First-principles data

| formula | system | theory | remark | result |
|---|---|---|---|---|
| cubic O$_3$SrTi | La$_{Sr}$ | r²SCAN | - | QTAIM charge of the La atom with the defect in the +1 charge state 2.19 e |
| 4H-CSi | La$_{Si}$, at the 2a Wyckoff position with 4 C nearest neighbours, average distance 1.88 Å | r²SCAN | this charge state isn't settled | QTAIM charge of the La atom with the defect in the +1 charge state 1.67 e |
| La on Ru's site in a stack of amorphous SiO2 between Ru(0001) electrodes with 1.1 more O per nm² | 1.2 Å from the electrode's outer plane at interface 1, at a site bonded to 1 O + 9 Ru, 10.5×10¹³ per cm² | LAK | one site in one model; the defect moves or rebonds away from this site | Bader partial charge of La 1.64 e |